Calculated properties

When a neutral Ir vacancy in RuIr3O8 (R-3) (24-atom host supercell, chemical potentials taken from the elemental phases) is calculated with HSE (remark: doubtful: it includes the strain energy of another functional's geometry), the formation energy E_f is 4.39 eV.
When the (110) surface of CaSc4Zn5 (P4/mmm) (7.1 Å film) is calculated with GGA-PBEsol, the electronic density of states near the Fermi level (within about 0.2 eV) is 0.950 states/eV per atom.
When a neutral Al vacancy in YAlGe (I4/mmm) (30-atom host supercell) is calculated with GGA-PBEsol, the electronic density of states near the Fermi level (within about 0.4 eV) is 0.368 states/eV per atom.
We ran HSE on a neutral Ni vacancy in Ca3MnNiO6 (R-3c) (44-atom cell) (remark: not the ground state) and found that its calculated max. energy gap near E_F is 3.245 eV, its calculated HOMO-LUMO gap is 0.146 eV, its total magnetization of the cell is 16 μ_B and its maximum site-projected spin moment is 2.703 μ_B.
We ran GGA-PBEsol on Ru replacing Nb in rock-salt NbC (Fm-3m) (1/16 substitution) and found that its electronic density of states near the Fermi level (within about 0.4 eV) is 0.409 states/eV per atom.
We ran PET-OMat-S (machine-learned potential) on Hf5Ru4Co (P4/mmm) and found that its modulus of rigidity (Hill average) is 87.25 GPa, its aggregate Young's modulus Y (VRH) is 226.0 GPa, its stiffness matrix element C11 is 349.5 GPa, its stiffness matrix element C12 is 104.9 GPa, its stiffness matrix element C13 is 108.2 GPa and its stiffness matrix element C33 is 313.2 GPa.
When the (10-10) face of BaZrO3 (R-3c) (5.1 Å thick layer) is calculated with HSEsol, the E_vac − E_CBM is 1.18 eV.
We ran LDA on Li2MgIn (Fm-3m) and found that its electronic density of states near the Fermi level (within about 0.4 eV) is 0.281 states/eV per atom.
When SrFeRuO6 (P312) is calculated with r²SCAN, the compression modulus is 112 GPa.
When the (110) face of Lu2Ge2O7 (C2/m) (5.4 Å thick layer) is calculated with GGA-PBEsol, the calculated band gap is 3.27 eV.
We ran GGA-PBEsol on Co8AlB3 (P422) and found that its atomic volume is 9.1 Å³/atom.
We ran GGA-PBEsol on KLi2F3 (I4/mmm) (remark: without LO-TO splitting) and found that its highest phonon wavenumber at q = 0 (without LO–TO splitting) is 481 cm-1.